| Compound | Space group | Case | Theory | Remark | Result |
|---|---|---|---|---|---|
| Bi4Ir6O19 | I23 | - | DFT-r2SCAN | the magnetic order is undecided | maximum local moment m$_{max}$ 0.48 μB; net magnetization 0.05 T; absolute spin polarisation at the Fermi level 9 %; FM stabilisation energy against the most favourable competing order -10 meV per magnetic atom |
| TiNbCu$_2$ | #129 | - | DFT-r2SCAN | - | average volume per atom 15 Å³ per atom |
| (110)-oriented MnGa$_4$ surface | #229 | - | RPBE | - | RPBE-calculated nitrogen adsorption energy ΔE_N* 0.52 eV |
| (100)-oriented LiHgAsO$_4$ surface | #82 | - | HSE06, as a correction to r2SCAN+rVV10 | - | ionisation potential at the HSE06 level 8.82 eV; HSE06 electron affinity 5.53 eV |
| Ag$_2$MgGeS$_4$ | #82 | elements: metals | DFT-r2SCAN | - | lowest antisite pair formation energy 0.36 eV |
| Sc$_3$As$_2$S | #71 | species: O2 | DFT-r2SCAN | - | energy released on O$_2$ uptake 10.40 eV per molecule; O$_2$ uptake by weight in the first reaction step 1.5 % |
| (123)-oriented kesterite Ag$_2$ZnSnS$_4$ surface | - | - | DFT-r2SCAN | may be polar | surface energy σ 0.5 J m⁻² |
| CsTmSiS4 | P212121 | - | DFT-r2SCAN | - | enthalpy of formation -1.7 eV/atom |